Calculations on Ba<sub>3</sub>Sc<sub>2</sub>Cu<sub>2</sub>O<sub>5</sub>S<sub>2</sub> (space group No. 139) with MACE-MPA-0 (machine-learned potential) yield an E<sub>f</sub> of -2.43 eV per atom.

Calculations on Pt<sub>3</sub>Cu<sub>2</sub> (space group No. 166) with PET-OMAD-S (machine-learned potential) yield an E<sub>f</sub> of -0.05 eV per atom.

Calculations on Nb2Ir3Ru3 (space group P-3m1) with vdW-DF-C09 (remark: doubtful: it includes the strain energy of another functional's geometry) yield an E<sub>f</sub> of -0.38 eV per atom.

With PBEsol, we obtain for YAu (space group No. 63) an E<sub>f</sub> of -0.90 eV per atom.